First-principles data

* α-cristobalite SiO2(101) with 4.9 single silanols per nm², surface O atom (bonded to H and Si, and to Sr of the adsorbate; 0.1 Å above the adsorbate-free surface's top heavy atom; one of 2 alike) beside reacted Sr(C5Me5)2 (split into C10H15Sr (on O) and C10H16 (with H from the slab, with no bond to the surface)), coverage 0.61 per nm²: r2SCAN+rVV10 (remark: other products may be lower) bond distance R(O–H) 0.96 Å, bond distance R(O–Si) 1.64 Å, r(O_surf–Sr_ads) 2.60 Å
* bare m-HfO2(001) surface, O atom (in HO2; bonded to H and O, and to Hf of the surface; donating an H bond to O) of reacted H2O2 (split into HO2 (on Hf) and H (on O)), 0.95 nm⁻² coverage: r2SCAN+rVV10 (remark: the surface is metastable, as it has a lower form; other products may be lower) bond distance R(O–H) 1.02 Å, bond length d(O-O) 1.49 Å, r(O_ads–Hf_surf) 2.23 Å, H···acceptor distance of the hydrogen bond donated to O 1.63 Å, Δz above the uppermost heavy atom of the adsorbate-free surface 0.8 Å
* hydroxylated MgO(111) substrate with 13.1 × 10¹⁴ bridging OH groups/cm², surface O atom (bonded to H and 3 Mg, and to Ga of the adsorbate; donating 2 H bonds to O; 0.3 Å above the adsorbate-free surface's top heavy atom) beside intact adsorbed GaMe3, 1.09 nm⁻² coverage: r2SCAN+rVV10 bond distance R(O–H) 0.98 Å, shortest O–Mg bond length 2.18 Å, longest O–Mg bond length 2.26 Å, r(O_surf–Ga_ads) 2.06 Å, shortest donated H···O hydrogen-bond length 2.05 Å